Relaxed structures from a DFT study of P on C's site at the Si core of the Frank partial of vacancy type in SiC (P63mc)

They can include metastable forms and reference structures, such as a clean host or a free molecule. Learned potentials proposed many of the starting structures, and made any amorphous part.

The defect in the dipole's cell (C359PSi360, charge +1), relaxed in r2SCAN:
720
Lattice="15.9459 -19.0004 0.0069 16.0182 19.0004 0.1043 0 0 12.3107" pbc="T T T"
Si 19.469 -8.442 0.048
C 14.193 -6.488 0.05
C 21.249 -9.002 0.051
Si 24.797 -8.05 0.065
C 19.473 -6.555 0.071
Si 15.978 -5.931 0.067
Si 21.225 -5.883 0.074
C 16.026 -4.061 0.103
C 21.234 -4.018 0.091
C 10.709 -3.706 0.067
Si 17.786 -3.441 0.107
Si 12.547 -3.335 0.103
C 17.866 -1.567 0.143
Si 21.333 -0.926 0.139
C 8.991 2.864 0.119
Si 21.239 4.004 0.141
Si 16.028 4.058 0.15
C 10.69 5.603 0.116
Si 7.12 5.743 0.067
C 16.01 5.931 0.121
C 21.274 5.859 0.106
Si 12.458 6.373 0.118
Si 17.767 6.575 0.113
C 7.127 7.651 0.065
C 12.468 8.252 0.097
C 17.768 8.466 0.09
Si 10.66 8.676 0.087
Si 15.991 9.078 0.09
C 10.663 10.56 0.067
C 12.691 -1.51 0.185
Si 10.981 -0.87 0.234
Si 16.125 -0.936 0.156
C 16.12 0.929 0.185
Si 14.385 1.55 0.203
Si 19.531 1.554 0.215
C 14.293 3.41 0.161
C 19.49 3.423 0.153
Si 10.734 3.744 0.153
C 11.044 0.918 0.293
C 21.286 0.913 0.286
Si 9.224 1.024 0.398
Si 6.36 0.232 1.223
C 4.498 -0.356 1.345
C 7.999 -3.314 1.406
C 2.631 -2.9 1.445
Si 4.461 -2.304 1.418
Si 0.811 0.327 1.426
P 25.251 0.484 1.368
C 16.793 -16.75 1.47
C 18.622 -14.199 1.52
C 13.244 -14.025 1.501
Si 15.043 -13.479 1.513
Si 20.41 -13.52 1.548
C 15.045 -11.565 1.543
C 9.73 -11.096 1.519
Si 13.288 -10.818 1.537
C 7.945 -8.381 1.502
Si 11.513 -8.143 1.539
C 6.165 -5.67 1.476
Si 7.97 -5.219 1.462
C 30.917 -0.304 1.54
Si 27.455 0.556 1.504
C 6.353 2.285 1.479
Si 2.674 2.88 1.469
C 20.402 -11.591 1.575
Si 18.608 -10.999 1.562
C 18.595 -9.1 1.581
C 13.265 -8.929 1.555
C 23.922 -8.752 1.602
Si 16.827 -8.459 1.577
Si 22.113 -8.318 1.597
C 16.839 -6.57 1.603
C 22.107 -6.451 1.612
C 11.518 -6.263 1.556
Si 18.603 -5.944 1.613
Si 13.337 -5.831 1.591
Si 23.854 -5.736 1.605
C 18.637 -4.069 1.641
C 13.396 -3.982 1.637
C 23.818 -3.914 1.605
Si 15.178 -3.419 1.648
Si 20.383 -3.417 1.64
Si 9.817 -3.009 1.609
Si 25.494 -3.023 1.601
C 29.121 -2.937 1.57
Si 24.066 -1.295 1.586
C 27.398 2.54 1.566
Si 29.221 3.053 1.577
Si 8.041 3.306 1.632
Si 23.873 3.804 1.583
C 8.031 5.216 1.618
C 23.931 5.648 1.59
Si 25.755 6.009 1.604
Si 9.778 6.094 1.647
Si 20.41 6.517 1.642
C 9.797 7.978 1.629
Si 7.982 8.368 1.607
C 15.123 8.423 1.634
C 20.416 8.397 1.621
Si 23.994 8.732 1.61
Si 13.329 8.938 1.631
Si 18.653 9.081 1.624
C 13.319 10.84 1.609
C 18.641 10.979 1.606
Si 11.511 11.292 1.604
Si 22.202 11.421 1.602
Si 16.858 11.634 1.604
C 11.497 13.211 1.592
C 16.843 13.556 1.584
Si 13.222 14.079 1.583
Si 18.641 14.175 1.577
Si 14.987 16.754 1.557
C 15.275 -1.554 1.695
C 20.475 -1.553 1.676
Si 13.548 -0.915 1.722
Si 18.715 -0.941 1.687
C 18.681 0.925 1.735
Si 16.946 1.563 1.722
C 11.68 3.321 1.704
C 16.892 3.439 1.692
C 22.087 3.358 1.686
Si 13.409 3.989 1.695
Si 18.634 4.06 1.687
C 13.372 5.84 1.662
C 18.639 5.934 1.655
Si 15.124 6.537 1.657
C 9.951 -1.178 1.803
C 13.568 0.926 1.754
Si 11.828 1.506 1.807
Si 22.113 1.521 1.889
C 8.766 -0.068 2.046
C 7.284 -0.558 2.612
Si 7.182 -2.507 2.9
Si 3.576 0.307 2.918
C 14.057 -16.685 3.009
Si 15.89 -16.091 3.016
C 15.919 -14.169 3.048
Si 12.388 -13.289 3.046
Si 8.847 -7.843 3.04
C 8.832 -5.946 3.019
Si 5.314 -4.944 3.007
C 5.348 -3.001 2.968
C 1.73 -0.323 2.956
C 3.592 2.238 3
Si 5.41 2.908 3.027
Si 17.719 -13.554 3.063
C 17.718 -11.637 3.094
C 12.385 -11.38 3.071
Si 15.945 -10.968 3.088
Si 21.264 -10.89 3.123
Si 10.638 -10.563 3.061
C 15.934 -9.074 3.11
C 21.249 -9.003 3.132
C 10.6 -8.674 3.071
Si 14.177 -8.365 3.102
Si 19.469 -8.442 3.127
Si 24.798 -8.05 3.143
C 14.193 -6.488 3.128
C 24.798 -6.177 3.142
Si 15.977 -5.932 3.146
Si 10.66 -5.568 3.095
Si 26.523 -5.28 3.14
C 10.709 -3.706 3.145
C 26.498 -3.339 3.135
Si 28.18 -2.349 3.107
C 28.136 -0.269 3.075
Si 30.019 0.362 3.093
Si 24.327 1.359 3.129
C 24.699 3.148 3.132
Si 26.55 3.334 3.124
C 5.386 4.87 3.08
C 26.607 5.253 3.137
Si 7.12 5.743 3.145
Si 23.071 6.34 3.142
C 7.127 7.651 3.143
C 23.076 8.211 3.146
C 10.663 10.559 3.145
C 21.304 10.852 3.143
C 15.975 10.982 3.147
Si 14.175 11.549 3.144
Si 19.538 11.59 3.141
C 14.149 13.492 3.126
C 19.529 13.509 3.12
Si 15.932 14.186 3.12
C 15.91 16.117 3.099
Si 17.736 16.751 3.086
C 19.472 -6.554 3.15
Si 21.224 -5.883 3.154
C 16.026 -4.061 3.182
C 21.232 -4.017 3.176
Si 17.786 -3.441 3.187
Si 22.962 -3.36 3.163
Si 12.547 -3.335 3.181
C 17.867 -1.567 3.226
C 23.096 -1.46 3.162
Si 16.126 -0.936 3.236
Si 21.311 -0.926 3.233
C 8.991 2.864 3.197
C 14.292 3.41 3.239
C 19.485 3.423 3.228
Si 10.734 3.744 3.231
Si 21.238 4 3.221
Si 16.028 4.058 3.228
C 10.69 5.603 3.194
C 16.009 5.931 3.199
C 21.273 5.857 3.181
Si 12.458 6.373 3.196
Si 17.767 6.574 3.191
C 12.469 8.251 3.174
C 17.768 8.466 3.168
Si 10.66 8.676 3.165
Si 21.32 8.964 3.156
Si 15.991 9.078 3.168
C 12.691 -1.51 3.263
Si 10.981 -0.87 3.312
C 16.123 0.93 3.267
Si 14.386 1.55 3.283
Si 19.498 1.551 3.289
C 11.044 0.918 3.371
C 21.213 0.902 3.36
Si 9.224 1.024 3.476
Si 6.36 0.232 4.301
C 4.498 -0.356 4.423
C 16.792 -16.751 4.549
Si 7.97 -5.219 4.539
C 7.999 -3.314 4.484
C 2.631 -2.9 4.523
Si 4.461 -2.304 4.496
Si 0.81 0.326 4.508
C 25.287 0.435 4.494
Si 2.673 2.879 4.548
C 18.621 -14.2 4.599
C 13.235 -14.036 4.579
Si 15.036 -13.486 4.592
Si 20.41 -13.52 4.626
C 15.042 -11.569 4.621
C 9.732 -11.092 4.596
Si 18.608 -10.999 4.641
Si 13.287 -10.82 4.615
C 13.264 -8.93 4.633
C 7.945 -8.381 4.579
Si 11.513 -8.144 4.617
C 11.518 -6.263 4.634
C 6.165 -5.67 4.554
Si 24.217 -1.119 4.642
C 30.92 -0.306 4.628
Si 27.218 0.532 4.578
C 6.353 2.285 4.557
C 27.371 2.52 4.647
Si 14.985 16.752 4.637
C 20.401 -11.591 4.653
C 18.596 -9.099 4.66
C 23.924 -8.752 4.681
Si 16.827 -8.459 4.656
Si 22.116 -8.314 4.675
C 16.839 -6.57 4.682
C 22.115 -6.444 4.689
Si 18.603 -5.942 4.693
Si 13.337 -5.831 4.669
Si 23.864 -5.728 4.685
C 18.637 -4.069 4.721
C 13.395 -3.983 4.715
C 23.844 -3.906 4.686
Si 15.178 -3.419 4.727
Si 20.382 -3.414 4.725
Si 9.817 -3.009 4.687
Si 25.496 -2.987 4.674
C 29.118 -2.938 4.651
Si 29.198 3.031 4.657
Si 8.041 3.306 4.71
Si 23.866 3.839 4.676
C 8.031 5.216 4.696
C 23.929 5.671 4.68
C 13.372 5.84 4.74
C 18.639 5.934 4.733
Si 25.755 6.014 4.681
Si 9.778 6.094 4.724
Si 15.124 6.537 4.734
Si 20.411 6.516 4.719
C 9.797 7.978 4.707
Si 7.982 8.368 4.684
C 15.123 8.423 4.711
C 20.417 8.396 4.698
Si 23.993 8.732 4.687
Si 13.329 8.938 4.709
Si 18.653 9.081 4.702
C 13.32 10.839 4.687
C 18.641 10.979 4.684
Si 11.511 11.292 4.682
Si 22.202 11.422 4.679
Si 16.858 11.634 4.682
C 11.497 13.21 4.671
C 16.843 13.556 4.662
Si 13.221 14.081 4.663
Si 18.641 14.175 4.654
C 15.274 -1.554 4.773
C 20.471 -1.552 4.768
Si 13.547 -0.915 4.8
Si 18.715 -0.94 4.773
C 13.567 0.926 4.832
C 18.682 0.926 4.826
Si 16.947 1.563 4.809
C 11.68 3.321 4.782
C 16.892 3.44 4.77
C 22.088 3.368 4.757
Si 13.409 3.989 4.773
Si 18.635 4.06 4.764
C 9.951 -1.178 4.88
Si 11.828 1.506 4.885
Si 22.156 1.518 4.888
C 8.766 -0.068 5.124
C 7.285 -0.558 5.69
C 5.348 -3.001 6.045
Si 7.182 -2.507 5.978
C 1.73 -0.324 6.035
Si 3.576 0.306 5.996
Si 24.518 1.265 5.961
C 14.047 -16.691 6.085
Si 15.882 -16.096 6.093
C 15.916 -14.172 6.126
Si 17.717 -13.556 6.141
Si 12.383 -13.296 6.123
C 12.381 -11.385 6.149
Si 10.637 -10.563 6.139
C 10.599 -8.674 6.149
Si 8.847 -7.842 6.117
C 8.832 -5.945 6.096
Si 5.314 -4.944 6.085
C 28.079 -0.271 6.128
C 3.592 2.237 6.078
Si 5.41 2.907 6.105
C 17.717 -11.638 6.172
Si 15.943 -10.969 6.166
Si 21.264 -10.889 6.2
C 15.934 -9.075 6.187
C 21.251 -9 6.209
Si 14.177 -8.366 6.179
Si 19.471 -8.439 6.205
Si 24.799 -8.05 6.222
C 14.193 -6.488 6.206
C 19.478 -6.55 6.227
C 24.801 -6.178 6.221
Si 15.978 -5.931 6.224
Si 21.232 -5.874 6.231
Si 10.66 -5.568 6.173
Si 26.522 -5.276 6.216
C 10.708 -3.706 6.222
Si 22.987 -3.329 6.222
C 26.494 -3.339 6.209
Si 28.165 -2.339 6.184
C 23.151 -1.429 6.201
Si 29.979 0.357 6.158
C 24.685 3.09 6.184
Si 26.546 3.326 6.196
C 5.386 4.87 6.158
C 26.597 5.246 6.215
Si 7.119 5.743 6.222
Si 23.069 6.348 6.223
C 7.127 7.651 6.221
C 23.074 8.217 6.226
C 17.767 8.466 6.245
Si 10.66 8.676 6.243
Si 21.318 8.966 6.233
Si 15.99 9.079 6.246
C 10.664 10.559 6.223
C 21.303 10.853 6.221
C 15.974 10.982 6.225
Si 14.175 11.549 6.222
Si 19.538 11.591 6.219
C 14.149 13.492 6.204
C 19.529 13.509 6.197
Si 15.932 14.186 6.198
C 15.908 16.116 6.177
Si 17.735 16.751 6.164
C 16.025 -4.061 6.26
C 21.249 -4.005 6.251
Si 17.786 -3.441 6.266
Si 12.547 -3.335 6.258
C 17.864 -1.567 6.305
C 12.691 -1.51 6.341
Si 16.124 -0.936 6.315
Si 21.355 -0.917 6.3
C 16.119 0.929 6.346
C 8.991 2.864 6.275
C 14.292 3.41 6.316
C 19.49 3.424 6.305
Si 10.734 3.744 6.309
Si 21.241 3.998 6.294
Si 16.028 4.058 6.306
C 10.69 5.603 6.271
C 16.009 5.931 6.277
C 21.274 5.857 6.259
Si 12.458 6.373 6.274
Si 17.767 6.575 6.268
C 12.469 8.251 6.252
Si 10.98 -0.87 6.39
C 11.044 0.918 6.449
C 21.296 0.919 6.424
Si 14.385 1.55 6.362
Si 19.542 1.555 6.362
Si 9.224 1.024 6.554
Si 6.361 0.231 7.378
C 4.499 -0.356 7.5
C 25.28 0.447 7.512
C 16.788 -16.753 7.625
C 6.165 -5.67 7.631
Si 7.97 -5.219 7.617
C 7.999 -3.314 7.561
C 2.632 -2.901 7.6
Si 4.461 -2.304 7.573
Si 0.801 0.325 7.582
Si 27.206 0.528 7.644
C 6.353 2.285 7.635
Si 2.671 2.878 7.625
C 18.62 -14.201 7.676
C 13.233 -14.038 7.657
Si 15.034 -13.487 7.669
Si 20.409 -13.52 7.704
C 15.041 -11.57 7.698
C 20.401 -11.591 7.73
C 9.729 -11.094 7.674
Si 18.608 -10.998 7.718
Si 13.286 -10.821 7.692
C 18.597 -9.099 7.737
C 13.264 -8.93 7.71
Si 16.828 -8.458 7.733
C 7.945 -8.378 7.657
Si 11.513 -8.144 7.694
C 11.518 -6.263 7.712
Si 13.337 -5.831 7.747
C 29.113 -2.935 7.726
Si 24.228 -1.114 7.706
C 30.903 -0.307 7.696
C 27.367 2.52 7.722
Si 29.194 3.028 7.733
Si 23.868 3.813 7.739
C 23.929 5.655 7.746
C 11.497 13.212 7.748
C 16.843 13.556 7.739
Si 13.22 14.083 7.739
Si 18.641 14.175 7.732
Si 14.979 16.753 7.712
C 23.924 -8.752 7.758
Si 22.117 -8.312 7.752
C 16.842 -6.569 7.759
C 22.116 -6.442 7.767
Si 18.606 -5.94 7.769
Si 23.864 -5.721 7.759
C 18.643 -4.065 7.797
C 13.395 -3.983 7.793
C 23.844 -3.898 7.758
Si 15.177 -3.419 7.804
Si 20.391 -3.408 7.796
Si 9.817 -3.009 7.764
Si 25.498 -2.984 7.753
C 20.487 -1.543 7.832
Si 18.725 -0.939 7.843
Si 8.041 3.306 7.788
C 16.893 3.439 7.846
C 22.086 3.366 7.838
Si 18.635 4.06 7.839
C 8.031 5.216 7.774
C 13.372 5.84 7.818
C 18.638 5.935 7.81
Si 25.751 6.011 7.759
Si 9.778 6.094 7.802
Si 15.124 6.537 7.812
Si 20.409 6.518 7.794
C 9.797 7.978 7.784
Si 7.982 8.368 7.762
C 15.123 8.423 7.789
C 20.415 8.398 7.775
Si 23.993 8.737 7.764
Si 13.329 8.939 7.787
Si 18.653 9.082 7.779
C 13.319 10.84 7.764
C 18.641 10.979 7.761
Si 11.511 11.293 7.759
Si 22.202 11.422 7.757
Si 16.858 11.634 7.76
C 15.273 -1.554 7.851
Si 13.546 -0.915 7.878
C 13.567 0.926 7.911
C 18.699 0.927 7.891
Si 16.956 1.563 7.879
C 11.68 3.321 7.86
Si 13.409 3.989 7.851
C 9.95 -1.178 7.958
Si 11.827 1.506 7.963
Si 22.164 1.522 8.008
C 8.766 -0.068 8.201
C 7.284 -0.558 8.767
Si 24.481 1.276 8.957
C 5.348 -3.001 9.123
Si 7.182 -2.507 9.056
C 1.73 -0.324 9.107
Si 3.576 0.306 9.071
C 14.046 -16.692 9.162
Si 15.882 -16.096 9.17
C 15.915 -14.173 9.203
Si 17.716 -13.556 9.218
Si 12.383 -13.294 9.2
C 17.717 -11.638 9.249
C 12.382 -11.383 9.227
Si 15.943 -10.969 9.242
Si 10.638 -10.563 9.216
C 10.599 -8.674 9.226
Si 8.847 -7.842 9.196
C 8.832 -5.945 9.174
Si 5.314 -4.944 9.163
C 28.072 -0.271 9.204
Si 29.978 0.357 9.23
C 3.592 2.237 9.154
Si 5.41 2.907 9.182
C 5.386 4.87 9.235
Si 17.735 16.751 9.24
Si 21.264 -10.889 9.277
C 15.934 -9.075 9.264
C 21.251 -9 9.285
Si 14.177 -8.366 9.256
Si 19.471 -8.438 9.282
Si 24.799 -8.05 9.297
C 14.193 -6.488 9.283
C 19.478 -6.55 9.304
C 24.801 -6.178 9.295
Si 15.978 -5.931 9.3
Si 21.232 -5.872 9.308
Si 10.66 -5.568 9.25
Si 26.521 -5.276 9.293
C 16.026 -4.06 9.336
C 21.249 -4.003 9.327
C 10.708 -3.706 9.3
Si 17.787 -3.44 9.34
Si 12.547 -3.335 9.336
Si 22.986 -3.327 9.293
C 26.493 -3.339 9.29
Si 28.164 -2.339 9.261
C 23.149 -1.425 9.272
C 24.691 3.096 9.251
Si 26.544 3.331 9.267
C 26.599 5.249 9.293
C 10.69 5.603 9.349
Si 7.119 5.743 9.3
C 21.271 5.863 9.334
Si 23.067 6.35 9.29
Si 17.768 6.574 9.346
C 7.127 7.651 9.298
C 23.074 8.218 9.3
C 12.469 8.251 9.33
C 17.768 8.466 9.323
Si 10.66 8.676 9.32
Si 21.318 8.966 9.31
Si 15.991 9.079 9.323
C 10.664 10.559 9.3
C 21.303 10.853 9.298
C 15.974 10.982 9.303
Si 14.175 11.549 9.299
Si 19.538 11.591 9.296
C 14.149 13.492 9.28
C 19.529 13.509 9.275
Si 15.932 14.186 9.274
C 15.908 16.116 9.252
C 17.868 -1.565 9.377
C 12.69 -1.511 9.418
Si 16.127 -0.936 9.39
Si 21.35 -0.919 9.376
C 16.128 0.93 9.42
Si 14.389 1.55 9.438
Si 19.529 1.555 9.438
C 8.991 2.864 9.353
C 14.294 3.41 9.394
C 19.486 3.425 9.382
Si 10.734 3.744 9.387
Si 21.234 4.008 9.366
Si 16.03 4.057 9.383
C 16.01 5.93 9.355
Si 12.458 6.373 9.352
Si 10.98 -0.87 9.468
C 11.043 0.918 9.526
C 21.268 0.917 9.506
Si 9.224 1.024 9.631
Si 6.36 0.232 10.456
C 25.263 0.448 10.533
C 7.999 -3.314 10.639
C 4.498 -0.356 10.577
C 16.792 -16.752 10.701
C 13.234 -14.036 10.735
Si 15.036 -13.486 10.746
C 7.945 -8.381 10.735
C 6.165 -5.67 10.709
Si 7.97 -5.219 10.695
C 2.631 -2.9 10.677
Si 4.461 -2.304 10.651
Si 0.811 0.325 10.654
Si 27.205 0.542 10.711
C 6.353 2.285 10.712
Si 2.673 2.879 10.701
C 18.621 -14.2 10.752
Si 20.41 -13.52 10.78
C 15.042 -11.569 10.776
C 20.401 -11.591 10.807
C 9.731 -11.092 10.752
Si 18.608 -10.999 10.794
Si 13.286 -10.82 10.769
C 18.596 -9.099 10.813
C 13.264 -8.93 10.788
C 23.924 -8.752 10.835
Si 16.828 -8.458 10.809
Si 22.116 -8.314 10.829
Si 11.513 -8.144 10.772
C 16.84 -6.569 10.836
C 22.115 -6.444 10.844
C 11.518 -6.263 10.789
Si 18.604 -5.942 10.845
Si 13.337 -5.831 10.824
Si 23.865 -5.727 10.833
C 23.845 -3.905 10.829
Si 9.817 -3.009 10.842
Si 25.496 -2.985 10.831
C 29.117 -2.937 10.801
Si 24.219 -1.118 10.778
C 30.922 -0.306 10.763
C 27.369 2.522 10.796
Si 29.198 3.031 10.809
Si 23.86 3.847 10.793
C 23.927 5.675 10.815
Si 25.755 6.014 10.835
Si 7.982 8.369 10.839
Si 23.993 8.733 10.842
C 13.319 10.84 10.842
C 18.641 10.979 10.839
Si 11.511 11.292 10.837
Si 22.202 11.422 10.835
Si 16.858 11.634 10.837
C 11.496 13.212 10.826
C 16.843 13.556 10.817
Si 13.221 14.081 10.816
Si 18.641 14.175 10.809
Si 14.984 16.752 10.787
C 18.638 -4.067 10.872
C 13.395 -3.983 10.87
Si 15.178 -3.419 10.88
Si 20.384 -3.412 10.87
C 15.274 -1.554 10.927
C 20.477 -1.547 10.906
Si 18.719 -0.939 10.919
Si 8.041 3.306 10.865
C 11.68 3.321 10.937
C 16.894 3.439 10.926
C 22.077 3.384 10.91
Si 13.409 3.989 10.928
Si 18.636 4.06 10.919
C 8.031 5.216 10.851
C 13.372 5.84 10.895
C 18.64 5.934 10.889
Si 9.778 6.094 10.88
Si 15.124 6.537 10.89
Si 20.411 6.517 10.874
C 9.797 7.978 10.862
C 15.123 8.423 10.867
C 20.417 8.397 10.854
Si 13.329 8.939 10.864
Si 18.653 9.081 10.857
C 9.95 -1.178 11.036
Si 13.547 -0.915 10.954
C 13.568 0.926 10.986
C 18.698 0.928 10.974
Si 11.828 1.506 11.039
Si 16.955 1.563 10.959
Si 22.111 1.542 11.067
C 8.766 -0.068 11.279
C 7.284 -0.558 11.845
Si 24.374 1.377 11.838
Si 7.182 -2.507 12.133
Si 3.576 0.307 12.15
C 14.057 -16.686 12.237
Si 15.89 -16.092 12.246
Si 5.314 -4.944 12.24
C 5.348 -3.001 12.201
C 1.73 -0.323 12.186
C 3.593 2.238 12.232
C 15.92 -14.169 12.28
Si 17.719 -13.554 12.295
Si 12.386 -13.291 12.278
C 17.718 -11.637 12.326
C 12.384 -11.381 12.304
Si 15.945 -10.968 12.319
Si 10.638 -10.563 12.294
C 15.934 -9.074 12.341
C 10.599 -8.674 12.304
Si 14.177 -8.365 12.334
Si 8.847 -7.843 12.274
C 8.832 -5.946 12.252
Si 10.66 -5.568 12.328
Si 28.179 -2.345 12.338
C 23.11 -1.468 12.33
C 28.134 -0.268 12.257
Si 30.018 0.36 12.293
Si 5.41 2.908 12.26
C 24.687 3.131 12.301
Si 26.549 3.332 12.337
C 5.386 4.87 12.313
C 15.909 16.117 12.33
Si 17.736 16.752 12.318
Si 21.264 -10.89 12.354
C 24.797 -6.176 12.375
Si 26.522 -5.278 12.371
Si 22.966 -3.361 12.356
C 26.495 -3.335 12.367
C 26.603 5.249 12.372
Si 23.071 6.343 12.375
C 23.076 8.212 12.38
Si 21.319 8.964 12.389
C 21.304 10.852 12.376
C 15.975 10.982 12.38
Si 14.175 11.549 12.376
Si 19.538 11.59 12.374
C 14.149 13.492 12.358
C 19.529 13.509 12.353
Si 15.932 14.186 12.352
